non-crystalline In-Ga oxide of metal composition In:Ga = 1:2, O atom (bonded to 3 Ga; 3.25 Å from the defect) at an O vacancy (charge +2; the missing O was bonded to 3 Ga; nearest metals Ga at 2.2 Å, Ga at 2.6 Å, Ga at 2.6 Å, Ga at 3.1 Å and Ga at 3.2 Å) by DFT (r2SCAN) (remark: such values missed their lab check; a learned potential made the glass; includes a lasting rearrangement of the glass) -> ¹⁷O QCC (C_Q) 5.25 MHz, quadrupole asymmetry parameter η 0.26
gas-phase ligand exchange Ni(Me-amd)2 + SiH2Cl2 → Ni(Me-amd)Cl + SiH2ClN(C(CH3)(NCH3))(CH3), Me-amd: N,N'-dimethylacetamidinate by ωB97X-D3(BJ) -> entropy of the transition state of step 2 in the 2-step triplet path relative to the isolated reactants at 298 K and 1 bar -179.9 J/(mol K), ΔZPE‡ (triplet path, step 2 of 2, relative to separated reactants) 5.3 kJ/mol